{"compound": "alpha-quartz GeO2", "space_group": "P3121", "system": "N on O's site next to interstitial H, in its lowest form at each charge", "method": "r²SCAN", "remark": "the supercell may bias an open shell's anisotropy; not checked against measurements", "sensitivity of the defect formation energy to biaxial tensile strain in the (001) plane, charge state +1, electron chemical potential at the VBM [meV/%]": 12, "rate of change of the formation energy with uniaxial-stress tensile strain along [100], q = +1, Fermi energy at the valence band edge, lowest value over orientations [meV/%]": -10, "maximum strain derivative of the defect formation energy over orientations, uniaxial tension along [100], charge state +1, Fermi level at the VBM [meV/%]": 14}
{"compound": "sapphire (Al₂O₃)", "system": "Cl-N pair (Cl_O–N_O), in its lowest form at each charge", "method": "DD-r2SCAN", "remark": "the supercell may bias an open shell's anisotropy; not checked against measurements", "sensitivity of the defect formation energy to biaxial tensile strain in the (001) plane, charge state +1, electron chemical potential at the VBM [meV/%]": -282, "rate of change of the formation energy with uniaxial-stress tensile strain along [100], q = +1, Fermi energy at the valence band edge, lowest value over orientations [meV/%]": -109, "maximum strain derivative of the defect formation energy over orientations, uniaxial tension along [100], charge state +1, Fermi level at the VBM [meV/%]": -82}
{"compound": "monoclinic HfO₂", "system": "C-Sr pair (C_O–Sr_Hf), in its lowest form at each charge", "method": "DD-r2SCAN", "remark": "the supercell may bias an open shell's anisotropy; not checked against measurements", "sensitivity of the defect formation energy to biaxial tensile strain in the (001) plane, charge state -1, electron chemical potential at the VBM [meV/%]": -419, "dE^f/dε under [100] uniaxial tension, charge state -1, EF = EV [meV/%]": -209}
{"compound": "beta-Ga₂O₃", "system": "Hf-O pair (Hf_Ga–Oᵢ), in its lowest form at each charge", "method": "HSE", "remark": "the pair may not be bound; the supercell may bias an open shell's anisotropy; not checked against measurements", "sensitivity of the defect formation energy to biaxial tensile strain in the (001) plane, charge state +2, electron chemical potential at the VBM [meV/%]": -254, "dE^f/dε under [100] uniaxial tension, charge state +2, EF = EV [meV/%]": -22}
{"compound": "c-In₂O₃", "system": "Mo-O pair (Mo_In–Oᵢ), in its lowest form at each charge", "method": "DD-r2SCAN", "remark": "the supercell may bias an open shell's anisotropy; not checked against measurements", "minimum dE_f/dε over defect orientations for biaxial tensile strain in the (001) plane, charge state 0 [meV/%]": -25, "max. slope of formation energy vs. (001) biaxial tensile strain across orientational variants of the defect, charge 0 [meV/%]": -11, "lowest slope of formation energy vs. tensile strain among defect orientations, uniaxial stress along [110], charge 0 [meV/%]": -42, "strain derivative of the defect formation energy for uniaxial stress along [110] (tensile strain positive), charge state 0, maximum over defect orientations [meV/%]": 35}
{"compound": "quartz (SiO₂)", "space_group": "No. 154", "system": "Hf-N pair (Hf_Si–N_O), in its lowest form at each charge", "method": "r²SCAN", "remark": "the pair may not be bound; the supercell may bias an open shell's anisotropy; not checked against measurements", "slope of the defect formation energy versus biaxial strain in the (001) plane (tensile positive) for charge state 0 [meV/%]": -108, "lowest slope of formation energy vs. tensile strain among defect orientations, uniaxial stress along [100], charge 0 [meV/%]": -83, "strain derivative of the defect formation energy for uniaxial stress along [100] (tensile strain positive), charge state 0, maximum over defect orientations [meV/%]": 18}
{"compound": "baddeleyite (ZrO₂)", "system": "N-Y pair (N_O–Y_Zr), in its lowest form at each charge", "method": "r²SCAN", "remark": "the supercell may bias an open shell's anisotropy; not checked against measurements", "sensitivity of the defect formation energy to biaxial tensile strain in the (001) plane, charge state +3, electron chemical potential at the VBM [meV/%]": -60, "dE^f/dε under [100] uniaxial tension, charge state +3, EF = EV [meV/%]": -38}
{"compound": "cubic magnesium oxide MgO", "space_group": "No. 225", "system": "N-N pair (N_O–N_O), in its lowest form at each charge", "method": "r²SCAN", "remark": "the supercell may bias an open shell's anisotropy; not checked against measurements", "lower bound over defect orientations of the formation energy change per unit tensile biaxial strain in the (001) plane, charge +2, Fermi level at VBM [meV/%]": -260, "max. slope of formation energy vs. (001) biaxial tensile strain across orientational variants of the defect, q = +2, EF = VBM [meV/%]": -188, "rate of change of the formation energy with uniaxial-stress tensile strain along [110], q = +2, Fermi energy at the valence band edge, lowest value over orientations [meV/%]": -230, "maximum strain derivative of the defect formation energy over orientations, uniaxial tension along [110], charge state +2, Fermi level at the VBM [meV/%]": -16}